DFT results

When ScBeSiH (P3m1) is calculated with r²SCAN+rVV10, the magnetic moment per atom is 0.0 μB per atom.
When Ho2Th2SiSe3 (P4/mmm, #123) is calculated with r²SCAN (remark: 4f moments left out), the magnetic moment per atom is 0.0 μB per atom.
When FePdCu (P3m1, #156) is calculated with r²SCAN, the magnetic moment per atom is 1.2 μB per atom.
We ran r²SCAN on ScReC2 (P63/mmc) and found that its magnetic moment per atom is 0.0 μB per atom.
When BaCd2P2 (Pnma, #62) is calculated with r²SCAN, the magnetic moment per atom is 0.0 μB per atom.
We ran r²SCAN+rVV10 on Re3S4Br (P-1, #2) and found that its magnetic moment per atom is 0.0 μB per atom.
We ran r²SCAN on Ni3PtAl4 (P4/mmm, #123) and found that its magnetic moment per atom is 0.0 μB per atom.
We ran r²SCAN on Hf3Ti2Ga4 (P63/mcm) and found that its magnetic moment per atom is 0.3 μB per atom.
When CrAsO4 (chromium arsenate) (P21/c, #14) is calculated with r²SCAN, the magnetic moment per atom is 0.0 μB per atom.
We ran r²SCAN+U+rVV10 on RbMoBr4 (P4/mmm, #123) and found that its magnetic moment per atom is 0.0 μB per atom.
We ran r²SCAN on LiPdPtZn (F-43m, #216) and found that its magnetic moment per atom is 0.0 μB per atom.
We ran GGA-PBE on SnO (tin monoxide) (R-3, #148) and found that its magnetic moment per atom is 0.0 μB per atom.
When ordered CoTe0.5Se0.5 (Pmmn, #59) is calculated with r²SCAN+rVV10, the magnetic moment per atom is 0.0 μB per atom.
We ran r²SCAN on LaNi3Sn2 (P6/mmm) and found that its magnetic moment per atom is 0.2 μB per atom.
When BeB2O3F2 (R3, #146) is calculated with r²SCAN, the magnetic moment per atom is 0.0 μB per atom.
When SbF3 (I-43m) is calculated with r²SCAN+D4, the magnetic moment per atom is 0.0 μB per atom.
We ran r²SCAN on LiNi2Si2 (P-3m1, #164) and found that its magnetic moment per atom is 0.0 μB per atom.
When MnTcO4 (Cmmm, #65) is calculated with r²SCAN, the magnetic moment per atom is 0.0 μB per atom.
When Rb3NaO (Pm-3m, #221) is calculated with r²SCAN, the magnetic moment per atom is 0.0 μB per atom.
When ordered LuI1.5Cl1.5 (R32, #155) is calculated with r²SCAN+rVV10, the magnetic moment per atom is 0.0 μB per atom.
When Pb(OH)Cl (lead hydroxychloride) (Pnma, #62) is calculated with r²SCANh, the magnetic moment per atom is 0.0 μB per atom.
When ordered Cd0.5Zn0.5Cl2 (Pc, #7) is calculated with r²SCAN+rVV10, the magnetic moment per atom is 0.0 μB per atom.
We ran r²SCAN+rVV10 on Zr2TaTe2 (I4/mmm, #139) and found that its magnetic moment per atom is 0.0 μB per atom.
We ran r²SCAN on Li2Mn2O5 (P-1, #2) and found that its magnetic moment per atom is 0.0 μB per atom.
When LiMnScF7 (Cc) is calculated with r²SCAN+U (remark: the magnetic order is undecided), the magnetic moment per atom is 0.4 μB per atom.
We ran r²SCAN on Sr3Co2O5I2 (C2/m) and found that its magnetic moment per atom is 0.0 μB per atom.
We ran r²SCAN on Na2Au3TlAs2 (R-3m) and found that its magnetic moment per atom is 0.0 μB per atom.
We ran r²SCAN+U on BeNiMnO4 (P4122, #91) (remark: the magnetic order is undecided) and found that its magnetic moment per atom is 0.0 μB per atom.
We ran r²SCAN+U on LiMn4O8 (Cm, #8) and found that its magnetic moment per atom is 0.4 μB per atom.
When Cu2CdO4 (C2/m, #12) is calculated with r²SCAN+rVV10, the magnetic moment per atom is 0.0 μB per atom.
When Sb2TeSe2 (R3m, #160) is calculated with r²SCAN+rVV10, the magnetic moment per atom is 0.0 μB per atom.
When BiInO3 (bismuth indate) (Pnma, #62) is calculated with HSE, the magnetic moment per atom is 0.0 μB per atom.